DFT results

When B on Si's site next to Sn on Si's site in diamond cubic Si in Fd-3m (charge -1, C3v symmetry, local vibrational mode: the highest of 2, 2-fold degenerate) is calculated with RPBE at r2SCAN's lattice, the ω_harm (64-site cell, 1 k-point) is 658 cm⁻¹.
When the band of the O-H stretch of hydrogen-bonded OH bonded to Si (one mode per cell) at the reacting site after the step O-H* + Hf(NEtMe)4 → O-Hf(NEtMe)3* + HNEtMe on SiO2(101) (α-cristobalite, 4.9 single silanols/nm²) (cell area 1.6 nm²) is calculated with r2SCAN+rVV10 (remark: such values missed their lab check in r2SCAN+rVV10; the product may have lower forms), the harmonic wavenumber is 2641 cm⁻¹ and the harmonic vibrational frequency upon H-to-D isotopic substitution is 1944 cm⁻¹.
When a loss peak (mostly the Si-H stretch of SiH bonded to two C and Si) in the infrared difference spectrum (after less before, reacting groups only, field normal to the surface, 20 cm-1 line width) of the step C2H2(g) → C2H2* (at the two atoms of one dimer (bare Si and bare Si)) on otherwise H-covered 3C-SiC(001)-2×1 (cell area 1.5 nm²) is calculated with r2SCAN+rVV10 (remark: the product may have lower forms), the harmonic wavenumber is 2214 cm⁻¹.
When the band of the antisymmetric Hf-O stretch of O bonded to three Hf (mixed with the skeletal bend at Hf bonded to Cl and six O; one mode per cell) at the reacting site before the step O-H* + O-HfCl3* → (O)2HfCl2* + HCl (earlier: HfCl4 binds at O-H and loses Cl as HCl) on hydroxylated monoclinic HfO2(-111), with 2.3 terminal OH and 2.3 bridging OH per nm² (1.3 nm² cell) is calculated with DFT (PBEsol) (remark: such values missed their lab check in r2SCAN+rVV10), the harmonic wavenumber is 654 cm⁻¹.
We ran r2SCAN+rVV10 on the band of the rock of NH2 bonded to Hf and Si (mixed with the twist of NH2 bonded to Hf and Si; one mode per cell) at the reacting site before the step N-HfCl3* + NH3 → N-HfCl2(NH2)* + HCl (earlier: HfCl4 binds at N-H and loses Cl as HCl) on β-Si3N4(0001) with 6.0 NH2 and 6.0 NH per nm² (1.5 nm² cell) (remark: such values missed their lab check in r2SCAN+rVV10; less sure, as it couples to atoms that were held) and found that its harmonic wavenumber is 851 cm⁻¹.
When the band of the Si-O stretch of O bonded to Al and Si (mixed with the Al-O stretch of O bonded to Al and Si; one mode per cell) at the reacting site after the step O-H* + SiMe3(NMe2) → O-SiMe3* + HNMe2 on Al2O3 (amorphous, surface OH: 7.2 nm⁻²) (cell area 1.1 nm²) is calculated with r2SCAN+rVV10 (remark: such values missed their lab check in r2SCAN+rVV10; one small patch, and a learned potential made the glass; the product may have lower forms), the harmonic wavenumber is 1099 cm⁻¹ and the harmonic vibrational frequency upon H-to-D isotopic substitution is 1102 cm⁻¹.